| Compound | Space group | System | Method | Surface energy γ [J/m²] |
|---|---|---|---|---|
| BaMgBiF | P4/nmm | (101) surface | r2SCAN+rVV10 | 0.7 |